Calculated properties

Q: What does DFT (PBEsol) give for a neutral In vacancy (next to 1 Ag, 6 In and 5 Ni) in intermetallic Ni₅AgIn₉ (space group P31m) (30-atom cell, from the pure elements)?
A: The energy of formation is 1.7 eV.

Task: estimate the r2SCAN meta-GGA result for LaYMg4Cd2 (space group P4/mmm).
Answer: theoretical band gap 0.0 eV

Task: estimate the r2SCAN meta-GGA result for Au substituting for Co in Ni2In-type CoGeMn (1 in 12).
Answer: substitution energy E_sub 0.9 eV

Q: What does SG4 give for Sc₄SeTe₄ (space group C2/m)?
A: The mean density of states in a window of roughly ±0.2 eV centred on E_F is 0.458 states/eV per atom.

Task: estimate the WC result for Sb substituting for Si (site 2 of 2) in Ti4Pt4GeSi3 (space group I-42m) (1 in 6) (remark: doubtful: it includes the strain energy of another functional's geometry).
Answer: substitution energy E_sub 1.5 eV

Task: estimate the MS2 result for barium titanium aluminum oxide (Ba₃TiAl₂O₉) (space group P-3m1) (remark: doubtful: the average over energy may be far from the value at the Fermi level itself, and can even change the other way).
Answer: mean density of states in a window of roughly ±0.4 eV centred on E_F 0.707 states/eV per atom

Q: What does DFT (PBEsol) give for a neutral Au vacancy (next to 12 Au) in Au4Ag (space group I4/mmm) (25-atom cell, Ag-rich)?
A: The energy of formation is 0.6 eV.

Task: estimate the r2SCAN meta-GGA result for a neutral Ti-on-Mg antisite in intermetallic MgTi₅ (space group P-6m2) (24-atom cell).
Answer: mean density of states in a window of roughly ±0.4 eV centred on E_F 1.057 states/eV per atom

Task: estimate the DFT-LDA result for Cu substituting for Ni (next to 3 B and 10 Ni) in Ni3B (space group P1) (1 in 24) (remark: doubtful: it includes the strain energy of another functional's geometry).
Answer: substitution energy E_sub 0.4 eV

Task: estimate the evGW0@r²SCAN result for Se substituting for Te in Mo₂S₃Te (space group P-3m1) (1 in 6).
Answer: theoretical largest eigenvalue gap in the neighborhood of the Fermi level 0.624 eV and theoretical HOMO-LUMO energy gap ΔE_HL 0.624 eV

Q: What does DFT (PBEsol) give for Se substituting for Br (4-fold site) in cesium tribromide (space group Pnma) (1 in 24) (remark: doubtful)?
A: The theoretical largest eigenvalue gap in the neighborhood of the Fermi level is 1.363 eV.

Task: estimate the TASK result for a neutral Ba vacancy in BaMg6Sn2 (space group P4/mmm) (36-atom cell) (remark: doubtful).
Answer: mean density of states in a window of roughly ±0.4 eV centred on E_F 0.292 states/eV per atom